Calculated properties

monoclinic ZrO2 [P21/c], Mg on Zr's site next to Y on Zr's site, charge 0, spin 1/2, about C1 symmetry, nucleus: Zr with 7 O at 2.06 to 2.32 Å, 2.32 Å from the atom with the most spin; PBEsol on HSE06 geometries (remark: the isotropic part is numerically unsure by about 3 MHz; the isotropic part lacks core polarization); ⁹¹Zr Fermi contact term A_iso 3.88 MHz